DFT results

At the LAK on r2SCAN geometries level, an O atom (bonded to 2 Ga and 1 Zn at 1.83 to 1.99 Å) in amorphous In-Ga-Zn oxide (In:Ga:Zn = 2:3:1) (defect-free, quenched sample 4) (remark: such values missed their lab check; a learned potential made the glass) shows a quadrupole coupling C_Q of ¹⁷O of 5.37 MHz.

At the r2SCAN with semicore states level, an O atom (bonded to 3 Ga at 1.81 to 1.95 Å) in amorphous oxide of In and Ga in the atomic ratio 1:5 (sample 4, generated by quenching, no defect introduced) (remark: such values missed their lab check; a learned potential made the glass) shows a quadrupole coupling C_Q of ¹⁷O of 4.77 MHz.

At the LAK on r2SCAN geometries level, an O atom (bonded to 3 In and 1 Zn; 2.74 Å from the defect) at interstitial H (charge -1; as a hydroxyl; nearest metals Zn at 2.6 Å, In at 2.7 Å, Ga at 2.8 Å, In at 2.9 Å and In at 2.9 Å) in amorphous In-Ga-Zn oxide (In:Ga:Zn = 5:1:6) (remark: such values missed their lab check; a learned potential made the glass; it may ionize in a larger cell; metals trap two of the electrons, and in HSE06 such forms are almost never as stable as charge +1) shows a quadrupole coupling C_Q of ¹⁷O of -3.01 MHz.

According to HSE06 on r2SCAN geometries, an O atom (bonded to 1 Ga and 3 Zn; 2.75 Å from the defect) at interstitial H (charge -1; as H on metal; nearest metals Zn at 1.7 Å, Zn at 1.7 Å, Ga at 2.6 Å, Ga at 3.0 Å and Zn at 3.4 Å) in amorphous oxide of Ga and Zn in the atomic ratio 1:1 (remark: such values missed their lab check; a learned potential made the glass; the structure isn't a minimum in HSE06; usually not the lowest form at this charge) has a quadrupole coupling C_Q of ¹⁷O of -1.70 MHz.

According to LAK on r2SCAN geometries, an O atom (bonded to 4 Zn; 3.82 Å from the defect) at interstitial H (charge +1; as a hydroxyl; nearest metals In at 2.5 Å, In at 2.7 Å, In at 2.8 Å, Zn at 2.9 Å and Zn at 3.1 Å) in amorphous multicomponent oxide with In, Ga and Zn cations in a mole ratio of 2:1:3 (remark: such values missed their lab check; a learned potential made the glass) has a quadrupole coupling C_Q of ¹⁷O of 2.34 MHz.

At the HSE06 on r2SCAN geometries level, an O atom (bonded to 1 Ga and 3 Zn; 3.15 Å from the defect) at an O vacancy holding one H (charge +1; as H on metal; the missing O was bonded to 4 Zn; nearest metals Zn at 1.9 Å, Zn at 2.0 Å, Zn at 2.0 Å, Zn at 2.4 Å and Zn at 3.1 Å) in amorphous oxide of Ga and Zn in the atomic ratio 1:5 (remark: such values missed their lab check; a learned potential made the glass) shows a quadrupole coupling C_Q of ¹⁷O of -2.41 MHz.

According to LAK on r2SCAN geometries, an O atom (bonded to 3 In; 3.08 Å from the defect) at an O vacancy (charge 0; the missing O was bonded to 1 In and 2 Ga; nearest metals In at 1.4 Å, Ga at 1.8 Å, Ga at 2.3 Å, In at 3.5 Å and In at 3.5 Å) in amorphous In-Ga-Zn oxide (In:Ga:Zn = 3:1:1) (remark: such values missed their lab check; a learned potential made the glass; it may ionize in a larger cell) has a quadrupole coupling C_Q of ¹⁷O of 3.41 MHz.

At the LAK on r2SCAN geometries level, an O atom (bonded to 2 Ga and 2 Zn; 2.59 Å from the defect) at an O vacancy holding two H (charge +2; as one H on metal and a hydroxyl; the missing O was bonded to 2 Ga and 1 Zn; nearest metals Ga at 1.8 Å, Ga at 2.1 Å, Zn at 2.5 Å, Ga at 2.9 Å and Ga at 3.1 Å) in amorphous oxide of Ga and Zn in the atomic ratio 5:1 (remark: such values missed their lab check; a learned potential made the glass) shows a quadrupole coupling C_Q of ¹⁷O of 3.22 MHz.

At the HSE06 on r2SCAN geometries level, an O atom (bonded to 1 Ga and 2 Zn; to 1 Ga and 3 Zn without the defect; 3.22 Å from the defect) at an O vacancy holding two H (charge +2; as one H on metal and a hydroxyl; the missing O was bonded to 4 Zn; nearest metals Zn at 1.8 Å, Zn at 1.9 Å, Zn at 2.1 Å, Zn at 2.4 Å and Zn at 3.4 Å) in amorphous oxide of Ga and Zn in the atomic ratio 1:2 (remark: such values missed their lab check; a learned potential made the glass) shows a quadrupole coupling C_Q of ¹⁷O of 4.85 MHz.

According to LAK on r2SCAN geometries, an O atom (bonded to 1 Ga and 2 Zn at 1.80 to 1.93 Å) in amorphous Ga-Zn oxide (Ga:Zn = 2:1) (defect-free, quenched sample 8) (remark: such values missed their lab check; a learned potential made the glass; the sign means little, as η is near 1) has a quadrupole coupling C_Q of ¹⁷O of -3.53 MHz.

At the HSE06 on r2SCAN geometries level, an O atom (bonded to 3 In and 1 Zn; 2.47 Å from the defect) at an O vacancy holding one H (charge +1; as H on metal; the missing O was bonded to 3 In; nearest metals In at 2.0 Å, In at 2.0 Å, In at 2.2 Å, Zn at 3.3 Å and In at 3.6 Å) in amorphous oxide of In and Zn in the atomic ratio 5:1 (remark: such values missed their lab check; a learned potential made the glass) shows a quadrupole coupling C_Q of ¹⁷O of -2.70 MHz.

At the HSE06 on r2SCAN geometries level, an O atom (bonded to 3 In; 3.34 Å from the defect) at interstitial H (charge -1; as H on metal; nearest metals Zn at 1.7 Å, In at 1.9 Å, In at 3.1 Å, Zn at 3.2 Å and In at 3.2 Å) in amorphous multicomponent oxide with In, Ga and Zn cations in a mole ratio of 4:1:1 (remark: such values missed their lab check; a learned potential made the glass; usually not the lowest form at this charge) shows a quadrupole coupling C_Q of ¹⁷O of 3.59 MHz.

At the LAK on r2SCAN geometries level, an O atom (bonded to 1 In and 2 Zn; 3.12 Å from the defect) at an O vacancy holding one H (charge -1; as H on metal; the missing O was bonded to 1 In and 2 Zn; nearest metals Zn at 1.8 Å, In at 2.4 Å, Zn at 2.4 Å, In at 3.4 Å and Zn at 3.7 Å) in amorphous oxide of In and Zn in the atomic ratio 1:1 (remark: such values missed their lab check; a learned potential made the glass; it may ionize in a larger cell; metals trap two of the electrons, and in HSE06 such forms are almost never as stable as charge +1) shows a quadrupole coupling C_Q of ¹⁷O of -3.11 MHz.

At the LAK on r2SCAN geometries level, an O atom (bonded to 4 Zn; 2.61 Å from the defect) at an O vacancy with one H 2.3 Å away (charge -1; as H on metal; the missing O was bonded to 1 In and 4 Zn; the metals nearest to the vacant site are Zn at 1.5 Å, Zn at 1.7 Å, Zn at 2.0 Å, Zn at 2.4 Å and In at 2.4 Å) in amorphous oxide of In and Zn in the atomic ratio 1:5 (remark: such values missed their lab check; a learned potential made the glass; it may ionize in a larger cell; metals trap two of the electrons, and in HSE06 such forms are almost never as stable as charge +1) shows a quadrupole coupling C_Q of ¹⁷O of -2.74 MHz.

According to LAK on r2SCAN geometries, an O atom (bonded to 3 In and 1 Ga; 3.51 Å from the defect) at an O vacancy with one H 3.5 Å away (charge -1; as H on metal; the missing O was bonded to 1 In and 2 Ga; the metals nearest to the vacant site are In at 1.5 Å, Ga at 1.7 Å, In at 2.6 Å, Ga at 2.9 Å and Ga at 3.2 Å) in amorphous multicomponent oxide with In, Ga and Zn cations in a mole ratio of 1:2:1 (remark: such values missed their lab check; a learned potential made the glass; metals trap two of the electrons, and in HSE06 such forms are almost never as stable as charge +1) has a quadrupole coupling C_Q of ¹⁷O of -2.70 MHz.

At the r2SCAN meta-GGA level, an O atom (bonded to 2 In and 2 Zn; 3.19 Å from the defect) at an O vacancy (charge +2; the missing O was bonded to 4 Zn; nearest metals Zn at 1.8 Å, Zn at 1.9 Å, Zn at 2.0 Å, Zn at 2.1 Å and Zn at 3.0 Å) in amorphous oxide of In and Zn in the atomic ratio 1:3 (remark: such values missed their lab check; a learned potential made the glass) shows a quadrupole coupling C_Q of ¹⁷O of 2.05 MHz and a field-gradient asymmetry η of 0.57.

At the HSE06 on r2SCAN geometries level, an O atom (bonded to 3 In; 2.72 Å from the defect) at interstitial H (charge -1; as a hydroxyl; nearest metals Zn at 2.4 Å, In at 2.7 Å, In at 2.8 Å, In at 2.8 Å and Ga at 3.4 Å) in amorphous multicomponent oxide with In, Ga and Zn cations in a mole ratio of 4:2:3 (remark: such values missed their lab check; a learned potential made the glass; it may ionize in a larger cell; metals trap two of the electrons, and in HSE06 such forms are almost never as stable as charge +1; includes a lasting rearrangement of the glass) shows a quadrupole coupling C_Q of ¹⁷O of 6.40 MHz.

At the r2SCAN meta-GGA level, an O atom (neighbours Ga at 1.86 Å (which has 4 O), Ga at 1.87 Å (5 O), Ga at 1.91 Å (4 O); 3.06 Å from the defect) at an O vacancy (charge +2; the missing O was bonded to 2 Ga; nearest metals Ga at 1.9 Å, Ga at 2.7 Å, Ga at 2.8 Å, In at 2.8 Å and Ga at 3.1 Å) in amorphous oxide of In and Ga in the atomic ratio 1:2 (remark: such values missed their lab check; a learned potential made the glass) shows a quadrupole coupling C_Q of ¹⁷O of 4.54 MHz and a field-gradient asymmetry η of 0.33.

According to r2SCAN meta-GGA, an O atom (bonded to 2 In and 1 Zn; 3.84 Å from the defect) at an O vacancy (charge +2; the missing O was bonded to 2 In and 2 Zn; nearest metals Zn at 2.3 Å, In at 2.3 Å, In at 2.3 Å, Zn at 2.8 Å and Zn at 3.2 Å) in amorphous multicomponent oxide with In, Ga and Zn cations in a mole ratio of 1:1:2 (remark: such values missed their lab check; a learned potential made the glass) has a quadrupole coupling C_Q of ¹⁷O of 5.61 MHz and a field-gradient asymmetry η of 0.36.

At the LAK on r2SCAN geometries level, an O atom (bonded to 1 In and 2 Ga; 2.48 Å from the defect) at an O vacancy holding one H (charge -1; as H on metal; the missing O was bonded to 2 In and 1 Ga; nearest metals Ga at 1.5 Å, In at 1.8 Å, In at 2.3 Å, Ga at 3.0 Å and Ga at 3.3 Å) in amorphous In-Ga oxide (In:Ga = 1:1) (remark: such values missed their lab check; a learned potential made the glass; it may ionize in a larger cell; metals trap two of the electrons, and in HSE06 such forms are almost never as stable as charge +1) shows a quadrupole coupling C_Q of ¹⁷O of 3.57 MHz.

According to HSE06 on r2SCAN geometries, an O atom (bonded to 4 In and 1 Zn; 3.44 Å from the defect) at two interstitial H from a split H2 (charge 0; as one H on metal and a hydroxyl; the metals nearest to either H are Zn at 1.7 Å, Zn at 2.0 Å, In at 2.5 Å, In at 2.6 Å and In at 2.6 Å) in amorphous In-Ga-Zn oxide (In:Ga:Zn = 5:1:3) (remark: such values missed their lab check; a learned potential made the glass) has a quadrupole coupling C_Q of ¹⁷O of 3.40 MHz.

According to LAK on r2SCAN geometries, an O atom (neighbours Ga at 1.86 Å (which has 4 O), Ga at 1.90 Å (4 O), Zn at 2.08 Å (5 O); 2.82 Å from the defect) at an O vacancy holding one H (charge +1; as H on metal; the missing O was bonded to 2 Ga and 1 Zn; nearest metals Ga at 1.8 Å, Zn at 2.0 Å, Ga at 2.8 Å, Zn at 3.3 Å and Ga at 3.5 Å) in amorphous multicomponent oxide with In, Ga and Zn cations in a mole ratio of 1:3:2 (remark: such values missed their lab check; a learned potential made the glass; includes a lasting rearrangement of the glass) has a quadrupole coupling C_Q of ¹⁷O of 5.67 MHz and a field-gradient asymmetry η of 0.39.

According to LAK on r2SCAN geometries, an O atom (bonded to 4 In; to 3 In without the defect; 3.16 Å from the defect) at interstitial H (charge -1; as a hydroxyl; nearest metals Ga at 2.4 Å, In at 2.5 Å, In at 2.6 Å, In at 2.6 Å and In at 2.9 Å) in amorphous In-Ga oxide (In:Ga = 2:1) (remark: such values missed their lab check; a learned potential made the glass; it may ionize in a larger cell; metals trap two of the electrons, and in HSE06 such forms are almost never as stable as charge +1) has a quadrupole coupling C_Q of ¹⁷O of -2.40 MHz.

According to r2SCAN meta-GGA, an O atom (bonded to 3 In; 2.75 Å from the defect) at an O vacancy holding one H (charge -1; as H on metal; the missing O was bonded to 3 In; nearest metals In at 1.7 Å, In at 2.3 Å, In at 2.5 Å, In at 3.0 Å and In at 3.0 Å) in amorphous oxide of In and Zn in the atomic ratio 2:1 (remark: such values missed their lab check; a learned potential made the glass; the structure isn't a minimum in HSE06; it may ionize in a larger cell; metals trap two of the electrons, and in HSE06 such forms are almost never as stable as charge +1) has a quadrupole coupling C_Q of ¹⁷O of 5.34 MHz and a field-gradient asymmetry η of 0.13.

At the r2SCAN meta-GGA level, an O atom (bonded to 4 In; 2.34 Å from the defect) at interstitial H (charge -1; as a hydroxyl; nearest metals In at 2.6 Å, In at 2.7 Å, In at 2.8 Å, In at 2.8 Å and In at 2.9 Å) in amorphous form of In₂O₃ (remark: such values missed their lab check; a learned potential made the glass; metals trap two of the electrons, and in HSE06 such forms are almost never as stable as charge +1; includes a lasting rearrangement of the glass) shows a quadrupole coupling C_Q of ¹⁷O of 1.86 MHz and a field-gradient asymmetry η of 0.85.

According to LAK on r2SCAN geometries, an O atom (bonded to 1 Ga and 2 Zn; 3.36 Å from the defect) at an O vacancy (charge 0; the missing O was bonded to 4 Zn; nearest metals Zn at 1.6 Å, Zn at 1.8 Å, Zn at 1.9 Å, Zn at 2.6 Å and Ga at 3.5 Å) in amorphous multicomponent oxide with In, Ga and Zn cations in a mole ratio of 1:3:6 (remark: such values missed their lab check; a learned potential made the glass) has a quadrupole coupling C_Q of ¹⁷O of 4.56 MHz.

According to LAK on r2SCAN geometries, an O atom (bonded to 2 In and 2 Zn; 3.02 Å from the defect) at an O vacancy (charge +2; the missing O was bonded to 1 In and 3 Zn; nearest metals Zn at 2.5 Å, In at 2.8 Å, Zn at 2.9 Å, Zn at 3.0 Å and Zn at 3.1 Å) in amorphous In-Zn oxide (In:Zn = 1:2) (remark: such values missed their lab check; a learned potential made the glass) has a quadrupole coupling C_Q of ¹⁷O of 2.32 MHz.

According to LAK on r2SCAN geometries, an O atom (bonded to 1 In, 1 Ga and 1 Zn; 3.28 Å from the defect) at interstitial H (charge -1; as a hydroxyl; nearest metals Ga at 2.3 Å, Zn at 2.6 Å, Ga at 2.6 Å, In at 2.8 Å and Zn at 2.9 Å) in amorphous multicomponent oxide with In, Ga and Zn cations in a mole ratio of 1:4:1 (remark: such values missed their lab check; a learned potential made the glass; metals trap two of the electrons, and in HSE06 such forms are almost never as stable as charge +1; includes a lasting rearrangement of the glass) has a quadrupole coupling C_Q of ¹⁷O of 5.06 MHz.

At the r2SCAN meta-GGA level, an O atom (bonded to 4 In; 2.61 Å from the defect) at two interstitial H from a split H2 (charge 0; as one H on metal and a hydroxyl; the metals nearest to either H are In at 1.9 Å, In at 2.4 Å, Ga at 2.4 Å, In at 2.5 Å and In at 2.9 Å) in amorphous oxide of In and Ga in the atomic ratio 3:1 (remark: such values missed their lab check; a learned potential made the glass) shows a quadrupole coupling C_Q of ¹⁷O of -1.72 MHz and a field-gradient asymmetry η of 0.66.

According to HSE06 on r2SCAN geometries, an O atom (bonded to 2 Ga; 3.98 Å from the defect) at an O vacancy with one H 3.0 Å away (charge -1; as H on metal; the missing O was bonded to 3 Ga; the metals nearest to the vacant site are Ga at 1.5 Å, Ga at 1.8 Å, Ga at 2.3 Å, Ga at 3.2 Å and Ga at 3.5 Å) in amorphous form of Ga₂O₃ (remark: such values missed their lab check; a learned potential made the glass; metals trap two of the electrons) has a quadrupole coupling C_Q of ¹⁷O of -6.86 MHz.

At the LAK on r2SCAN geometries level, an O atom (bonded to 3 In and 1 Zn; 2.57 Å from the defect) at interstitial H (charge -1; as H on metal; nearest metals In at 1.9 Å, In at 2.0 Å, Zn at 2.5 Å, In at 3.0 Å and In at 3.6 Å) in amorphous multicomponent oxide with In, Ga and Zn cations in a mole ratio of 10:1:1 (remark: such values missed their lab check; a learned potential made the glass; usually not the lowest form at this charge) shows a quadrupole coupling C_Q of ¹⁷O of -3.37 MHz.

According to LAK on r2SCAN geometries, an O atom (bonded to 1 In and 2 Ga at 1.81 to 2.27 Å) in amorphous multicomponent oxide with In, Ga and Zn cations in a mole ratio of 3:2:1 (sample 6, generated by quenching, no defect introduced) (remark: such values missed their lab check; a learned potential made the glass) has a quadrupole coupling C_Q of ¹⁷O of 4.29 MHz.